Computed values

## InAl5As5Sb [Cm], +1.6% uniaxial strain along [010], other dimensions held
DFT-PBEsol results
theoretical Eg^dir: 0.902 eV

## YHgSTe [R-3m]
DFT-HSE06 results
theoretical electronic band gap: 0.00 eV

## AsTe [Fm-3m]
DFT-PBEsol results
volume per atom: 24.9 A^3/atom

## Te2SeSO8 [Cm], uniaxial strain ε = -2.4% along [100]
DFT-PBEsol results
remark: doubtful
orientationally averaged effective hole mass (harmonic average): 2.609 m_0

## C4H10N2O4 [P212121], -1.5% biaxial strain parallel to (001)
r2SCAN+D3(BJ) results
electron effective mass m*: 3.23 m_0

## Mg6GeO8 [Fm-3m]
DFT-r2SCAN results
electron effective mass m*: 0.38 m_0

## C6H14P4O4Te2 [P-1], +1.2% biaxial strain parallel to (001)
r2SCAN+D3(BJ) results
electron effective mass m*: 0.96 m_0

## CTe2 (carbon ditelluride) [R-3c]
HSE06+D3(BJ) results
theoretical Eg^dir: 1.692 eV

## HfTi2PdNi3P4 [Pm], +2% biaxial strain in the (001) plane
DFT-r2SCAN results
εzz (z normal to the (001) plane): -1.457 %

## Ta3Ir3Ge2Si [P-62m]
PET-OMat-S (machine-learned potential) results
elastic tensor component C44: 89.18 GPa
νH: 0.324
isotropic aggregate VP: 4.861 km s⁻¹
polycrystalline transverse sound velocity: 2.482 km s⁻¹
Debye temperature derived from elastic moduli: 332.3 K

## CH2ClI [Pna21]
optB86b-vdW results
electron effective mass m*: 1.36 m_0

## ordered InP0.5As0.5 [P-3m1], ordering with P-3m1 symmetry, 12% of pairs unlike
DFT-HSE06 results
electronic density of states near the Fermi level (within about 0.4 eV): 0.257 states/eV per atom

## Sc2TiN3 [I4/mmm]
DFT-PBEsol results
volume per atom: 10.4 A^3/atom

## TaCoNiAl5 [Pmm2]
AM05 results
volume per atom: 13.7 A^3/atom

## AgScSiSe4 [I-4]
PET-OMAD-S (machine-learned potential) results
formation energy: -0.70 eV per atom

## Rh3Pt2Ni [P3m1]
OFR2 results
remark: not the ground state
total magnetic moment per atom: 0.39 μB per atom